Calculated properties

tetragonal EuRu₂As₂ (101) in #139, 11.6 Å thick film by DFT-PBEsol => density of states within about 0.2 eV of the Fermi level 1.195 states/eV per atom, spin polarisation near the Fermi level 43.54 %, largest spin moment on one atom 6.759 μB
La3Ta2N6 in I4/mmm, (101) surface, 7.9 Å film by DFT-HSE06 (remark: doubtful: it includes the strain energy of another functional's geometry) => surface energy 1.26 J/m²
monoclinic ordered Mg₀.₂₅Cd₀.₅Zn₀.₂₅O in #8, nitrogen dopant on an oxygen site (NO) (site 6 of 8), 12.5% N-doped by r2SCANh (remark: doubtful: the cell isn't fully relaxed) => calculated gap between filled and empty levels 0.000 eV, net spin moment of the cell 1 μB, largest spin moment on one atom 0.753 μB
Sc3Se2 in Pnma, W substituting for Sc (site 2 of 3), 1 in 24 by MS-PBEl (remark: doubtful: it includes the strain energy of another functional's geometry) => substitution energy 3.45 eV
rhombohedral Cu₆SeS₃Cl₄ in #146 by DFT-PBEsol => formation energy -0.22 eV per atom
orthorhombic Li₂FeBr₄ in #65, chromium dopant on an iron site (CrFe), 1/4 substitution by DFT-HSE06 (remark: doubtful: the run may have ended in a false, metastable or unconverged electronic or spin state) => calculated gap between filled and empty levels 2.848 eV
trigonal Pb₂SnSTe₂ in #164 by DFT (LDA) (remark: doubtful: the gap is so narrow that the bands may be inverted) => hole mass (harmonic mean over directions) 0.091 m_e
tetragonal BaPtIn₃ (100) in #107, 7.1 Å thick film by DFT-r2SCAN => mean distance to the nearest neighbour 2.871 Å, distance between the film's outermost nuclei 5.317 Å, shortest distance between two atoms 2.663 Å
monoclinic Ag₂Cr₂SiS₆ in #12, iodine dopant on a sulfur site (IS) (3-fold site), 1/18 substitution by PET-OMat-S (machine-learned potential) (remark: not the ground state) => substitution energy 0.46 eV
monoclinic HfZr₅N₅ (100) in #12, 14.5 Å thick film by r2SCAN+SOC => work function 2.89 eV
LiCdInSe3 in Cm, P substituting for Se (next to 1 Cd, 2 In and 1 Li), 1 in 18 by SevenNet-l3i5 (machine-learned potential) => substitution energy 1.49 eV
Cs2Tl3Cl5 in C2/m, (100) surface, 13.3 Å film by r2SCAN+SOC (remark: doubtful: it includes the strain energy of another functional's geometry) => surface energy 0.21 J/m²
orthorhombic Ir₂Sn in #62 by DFT-HSE06 => volume 15.8 Å³ per atom
tetragonal ordered BiOCl₀.₅Br₀.₅ in #99, lead dopant on a bismuth site (PbBi) (site 2 of 2), 1/8 substitution by rev-vdW-DF2 => substitution energy 1.29 eV
trigonal Pt₃Au₂ in #164, neutral missing platinum atom (VPt) (next to 6 Au and 6 Pt), Au-rich case, periodic cell with 35 atoms by DFT-PBEsol => formation energy 1.34 eV
orthorhombic ordered Mg₀.₅Cd₀.₅S₀.₅Se₀.₅ (010) in #26, 7.2 Å thick film by DFT-HSE06 => ionization potential 6.71 eV
orthorhombic YCuO₃ in #57 by MACE-MPA-0 (machine-learned potential) => lowest optical phonon at the zone centre (negative if imaginary) 76.63 cm⁻¹
hexagonal Sc₂PdGa₃ in #194 by PET-OMat-S (machine-learned potential) => formation energy -0.69 eV per atom
rhombohedral NaCrSe₂ (112̄0) in #160, 7.4 Å thick film by DFT (LDA) (remark: doubtful: it includes the strain energy of another functional's geometry) => surface energy 0.81 J/m²
tetragonal ordered Sr₀.₅Ca₀.₅Bi₃ in #123, neutral bismuth antisite on the calcium site (BiCa), 32-atom cell, chemical potentials of the pure elements by r2SCAN+SOC => formation energy 3.01 eV
monoclinic Co₂Hf₃Ge₄ in #12 by DFT-r2SCAN => bulk modulus 156 GPa
K2NiCl4 in I4/mmm, (001) surface, 15.0 Å film by DFT-HSE06 => calculated band gap 3.14 eV
monoclinic Ta₉Nb₂ (110) in #12, 8.9 Å thick film by DFT-PBEsol => density of states within about 0.2 eV of the Fermi level 1.187 states/eV per atom
monoclinic ordered PbGe₄Se₁.₅S₀.₅Te₃ in #8 by DFT-r2SCAN => hole mass (harmonic mean over directions) 0.301 m_e, energy of mixing from PbGe4S2Te3 and PbGe4Se2Te3 in the Cm structure 0.754 meV/atom